Calculated properties

When AlNi4Y2Si3 [P-4m2] ((001)-plane biaxial strain: -0.8%) is calculated with DFT (r2SCAN), the strain-induced change in total energy is 1.232 meV atom⁻¹ and the half-trace of the in-plane stress tensor (compression negative) is -1.613 GPa.
When Pt4Mg2B [Cmmm] (-3% equibiaxial strain in (001), other strain components zero) is calculated with r2SCAN+SOC, the average DOS within approximately ±0.2 eV of the Fermi level is 0.274 states/eV per atom.
When Al4Se4TeS [Pmm2] (+3% equibiaxial strain in (100), other strain components zero) is calculated with DFT (r2SCAN), the harmonic average of the effective mass of holes over crystal directions is 1.695 m0, the strain-induced change in total energy is 10.51 meV atom⁻¹ and the half-trace of the in-plane stress tensor (compression negative) is 1.936 GPa.
When Co6Ti4ScMg [I4/mmm] is calculated with PBEsol+DMFT, the highest long-lived on-site d-electron moment in the paramagnetic (PM) phase is 0.344 μB, the largest equal-time local magnetic moment of any d shell is 1.617 μB and the m*/m_band is 1.479.
We ran DFT (r2SCAN) on Ga6NP4As [P3m1] (external pressure of 10 GPa) and found that its lattice constant a is 3.657 Å, its c-axis length is 18.11 Å, its mass density is 4.996 g/cm3, its average nearest-neighbor distance is 2.204 Å, its d_min(Ga–first shell) is 1.929 Å and its longest Ga bond length in the first coordination shell is 2.366 Å.
We ran r2SCAN+D3(BJ) on C3HClTe3 [P21/c] and found that its electron effective mass m* is 1.41 m0.
When beta-molybdenum digermanide is calculated with DFT (r2SCAN), the Debye temperature from elastic constants is 537.0 K.
When SnH3Br [Cmc21] is calculated with r2SCAN+D3(BJ), the lowest ω_opt(Γ) (< 0 if imaginary) is 30.56 cm-1.